crystal; case; method; remark; electron capture barrier E_b (classical, CCD, initial charge state q = 0) [eV]; classical thermal barrier for hole capture from the 1D configuration-coordinate model, starting charge state -1 [eV]
α-Ge; Va_{Ge}–H_{i}, total spin moment of 1 μB in the 0 charge state and 0 μB in the -1 charge state; DD-r2SCAN; "the spin is unsure; a lower electronic state was found; from an extrapolated curve; such barriers missed their lab check, and real ones can be far lower"; 1.86; 0.09